Simulation summary

## MnSn(PO4)2 (space group C2/m)
r2SCAN+U results
ρ: 4.19 g/cc
signed distance to the hull of all other phases (positive above): 3 meV per atom

## La6MoO12 (space group R-3)
DFT (r2SCAN) results
bulk elastic modulus: 130 GPa

## TaCo2Ni (space group R-3m), double counting: fixed, kelvin: 600
PBEsol+DMFT at 600 K with a fixed double counting results
share of the density of states projected onto magnetic ions at the poorer gap edge in dynamical mean-field theory (0 if there is no gap or a wide band sets it): 0.00 %

## C15 LaOs2 (space group Fd-3m)
revTPSS results
net spin moment: 0.0 Bohr magnetons per atom

## LiAsTeO6 (space group P-31c)
DFT (r2SCAN) results
average volume per atom: 11 Å3/atom

## ordered CuBSe1.5S0.5 (space group C2)
AFQMC on cohesion (against r2SCAN) results
ΔE_coh (AFQMC − DFT): 0.00 eV per atom

## Al2Si2O7 (space group C2/c)
diffusion Monte Carlo on cohesion (with LDA's fixed nodes) results
DMC cohesive energy: 6.49 eV per atom

## SnAsSe(100) (space group C2/m)
r2SCAN+rVV10 results
surface energy: 0.2 J/m²